Calculated properties

the loss of one H atom from adsorbed CH₂CH to the Rh(111) surface, leaving C₂H₂* and H* was studied in harmonic transition-state theory on rev-vdW-DF2 (remark: this method missed its lab check on barriers), where its log10 of the forward rate constant in s⁻¹ (200 °C) equals 11.4, its log10 of the forward rate constant in s⁻¹ (300 °C) equals 11.7, its log10 of the forward rate constant in s⁻¹ (400 °C) equals 11.9 and its log10 of the backward rate constant in s⁻¹ (300 °C, per site at unit coverages) equals 7.3.
Within harmonic transition-state theory on rev-vdW-DF2, the elementary step cyclo[C(CH₂CH₃)CH(O)CHCHCHCH]* → cyclo[C(CH₂CH₂)CH(O)CHCHCHCH]* + H* on the Ru(101̄1) surface (remark: this method missed its lab check on barriers) is found to have a log10 of the forward rate constant in s⁻¹ (200 °C) of 7.5, a log10 of the forward rate constant in s⁻¹ (300 °C) of 8.3, a log10 of the forward rate constant in s⁻¹ (400 °C) of 8.8 and a log10 of the backward rate constant in s⁻¹ (300 °C, per site at unit coverages) of 4.8.
the reaction OH* → H* + O* on Ni/Si-terminated NiSi(010) (axes b < a < c) was studied in harmonic transition-state theory on RPBE//rev-vdW-DF2, where its log10 of the forward rate constant in s⁻¹ (200 °C) equals 2.0, its log10 of the forward rate constant in s⁻¹ (300 °C) equals 3.8, its log10 of the forward rate constant in s⁻¹ (400 °C) equals 5.1 and its log10 of the backward rate constant in s⁻¹ (300 °C, per site at unit coverages) equals 0.5.
Within harmonic transition-state theory on optB88-vdW//rev-vdW-DF2, the reaction HfCl4* + Si* → HfCl3* + SiCl* on Si-terminated HfSi(210) (axes b < c < a) (remark: the same calculation in rev-vdW-DF2 missed its lab check on barriers; the barrier may be too low, as DFT didn't follow the whole path) is found to have a log10 of the forward rate constant in s⁻¹ (200 °C, per site at unit coverages) of -3.3, a log10 of the forward rate constant in s⁻¹ (300 °C, per site at unit coverages) of -0.6, a log10 of the forward rate constant in s⁻¹ (400 °C, per site at unit coverages) of 1.4 and a log10 of the backward rate constant in s⁻¹ (300 °C, per site at unit coverages) of 3.2.
decomposition of adsorbed MoH(CO)₃ to adsorbed MoH(CO)₂ and adsorbed CO on the Mo(110) surface was studied in harmonic transition-state theory on r²SCAN+rVV10//rev-vdW-DF2 (remark: the same calculation in rev-vdW-DF2 missed its lab check on barriers), where its log10 of the forward rate constant in s⁻¹ (200 °C) equals 10.7, its log10 of the forward rate constant in s⁻¹ (300 °C) equals 11.0, its log10 of the forward rate constant in s⁻¹ (400 °C) equals 11.2 and its log10 of the backward rate constant in s⁻¹ (300 °C, per site at unit coverages) equals 8.9.
the reaction CH2NH2* → CH2NH* + H* on Al/Co-terminated CoAl(110) was studied in harmonic transition-state theory on r²SCAN+rVV10//rev-vdW-DF2 (remark: the same calculation in rev-vdW-DF2 missed its lab check on barriers; the slab's lower magnetic state isn't used), where its log10 of the forward rate constant in s⁻¹ (200 °C) equals 5.7, its log10 of the forward rate constant in s⁻¹ (300 °C) equals 7.0, its log10 of the forward rate constant in s⁻¹ (400 °C) equals 7.9 and its log10 of the backward rate constant in s⁻¹ (300 °C, per site at unit coverages) equals -3.0.
the reaction Ni(CH2CHCH2)(Cp)* → Ni(CH2CHCH)(Cp)* + H* on Ni(111) was studied in harmonic transition-state theory on RPBE//rev-vdW-DF2 (remark: the barrier may be too low, as DFT didn't follow the whole path; the reactant is unbound in this method, so this means little), where its log10 of the forward rate constant in s⁻¹ (200 °C) equals 9.4, its log10 of the forward rate constant in s⁻¹ (300 °C) equals 9.9 and its log10 of the forward rate constant in s⁻¹ (400 °C) equals 10.3.
Ti(N(CH₃)₂)2Cl₂* + Al(CH₃)₃* → Ti(N(CH₃)₂)2Cl* + Al(CH₃)₃Cl* on the Al-terminated Al₃Ti(110) surface was studied in harmonic transition-state theory on RPBE//rev-vdW-DF2 (remark: only an estimate, as no saddle converged), where its log10 of the forward rate constant in s⁻¹ (200 °C, per site at unit coverages) equals 12.9, its log10 of the forward rate constant in s⁻¹ (300 °C, per site at unit coverages) equals 13.1, its log10 of the forward rate constant in s⁻¹ (400 °C, per site at unit coverages) equals 13.1 and its log10 of the backward rate constant in s⁻¹ (300 °C, per site at unit coverages) equals 9.5.